## Heusler GaMnCo2 [Fm-3m, No. 225], ε = +1.6% along [110], all other strain components zero
LDA+SOC results
D(E) averaged from about 0.2 eV below to about 0.2 eV above EF: 0.606 states/eV per atom
largest atomic spin magnetic moment: 2.616 Bohr magnetons
largest single-atom μ_orb (magnitude): 0.019 Bohr magnetons
experimental value: unstrained GaMnCo2 (L21, Fm-3m): ordered moment = 3 μB (for Mn)

## tetragonal Pt2BaAs [I-42d, No. 122], P = 1 GPa
r2SCAN meta-GGA results
remark: doubtful
D(E) averaged from about 0.2 eV below to about 0.2 eV above EF: 0.270 states/eV per atom

## tetragonal Ag2CuZr [I-4m2, No. 119]
r2SCAN+SOC results
D(E) averaged from about 0.2 eV below to about 0.2 eV above EF: 0.754 states/eV per atom
⟨vF⟩: 4.087 10⁵ m/s

## orthorhombic IrTi3 [Cmcm, No. 63]
r2SCAN meta-GGA results
D(E) averaged from about 0.2 eV below to about 0.2 eV above EF: 0.789 states/eV per atom